Calculated properties

Pb₃Ga₂Cl₈ (lead gallium chloride) [C2/m, monoclinic] by r2SCAN+rVV10 -> NN Ga–Cl separation 2.74 angstrom, NN Pb–Cl separation 2.86 angstrom
Rb₄U₃PuO₁₂ (rubidium uranium plutonium oxide) [I4/mmm, tetragonal] by r2SCAN+U -> NN U–O separation 2.05 angstrom, NN Pu–O separation 2.22 angstrom, NN Rb–O separation 3.07 angstrom
intermetallic Ca₂AgSn₅ [I4̄2m, tetragonal] by DFT-r2SCAN -> NN Ag–Sn separation 2.91 angstrom, NN Sn–Sn separation 2.98 angstrom, NN Ca–Sn separation 3.30 angstrom
Fe2Sc3B2N3 [I4/mmm] by DFT-r2SCAN -> NN B–N separation 1.46 angstrom, NN Fe–B separation 2.10 angstrom, NN Sc–N separation 2.13 angstrom
intermetallic Ca₃InAl [Cmcm, orthorhombic] by DFT-r2SCAN -> NN Ca–Al separation 3.24 angstrom, NN Ca–In separation 3.24 angstrom
intermetallic Ta₂ZnGa₂Al₃ [P4̄m2, tetragonal] by DFT-r2SCAN -> NN Ga–Al separation 2.68 angstrom, NN Ta–Al separation 2.68 angstrom, NN Zn–Ga separation 2.68 angstrom
Ba3In2PuO9 [P-3m1] by DFT-r2SCAN -> NN Pu–O separation 2.06 angstrom, NN In–O separation 2.10 angstrom, NN Ba–O separation 2.85 angstrom
Ca2MnPt3Si4 [P-4m2] by DFT-r2SCAN -> NN Pt–Si separation 2.42 angstrom, NN Mn–Si separation 2.49 angstrom, NN Ca–Si separation 3.13 angstrom